Compound & System & Method & Remark & ¹¹⁵In quadrupole coupling C_Q (eQV_zz/h) [MHz] \\
\hline
reduced-density amorphous InGaZnO4 (ρ = 5.53 g cm⁻³) & In atom (bonded to 5 O; 3.28 Å from the defect) at an O vacancy holding two H (charge 0; as two H on metals; the missing O was bonded to 3 In and 1 Ga; nearest metals Ga at 1.9 Å, In at 2.3 Å, In at 2.4 Å, In at 2.8 Å and In at 3.6 Å) & HSE06 on r²SCAN geometries & such values missed their lab check, which had only other elements; a learned potential made the glass; includes a lasting rearrangement of the glass & 178 \\